Calculated properties

tetragonal CsKSn₄Cl₁₀ (I422, #97); HSE06 (remark: doubtful: it includes the strain energy of another functional's geometry); formation energy referenced to the I4/mcm phases of KSn₂Cl₅ and CsSn₂Cl₅: 1.736 meV per atom